Computed values

Task: estimate the r2SCAN+rVV10 result for a surface O atom (bonded to Ga, and to Ti of the adsorbate; 0.3 Å below the adsorbate-free surface's top heavy atom; one of 2 alike) beside the adsorbed product of the step O-H* + O-Ti(OiPr)3* → (O)2Ti(OiPr)2* + iPrOH (earlier: Ti(OiPr)4 binds at O-H and loses OiPr as iPrOH) on amorphous InGaZnO4 surface at a coverage of 6.9 OH per nm² (adsorption density 0.86 nm⁻²) (remark: one small patch, and a learned potential made the glass; the surface is metastable, as it has a lower form; the product may have lower forms).
Answer: bond length O-Ga 1.81 Å and bond length O-Ti (to the adsorbate) 1.79 Å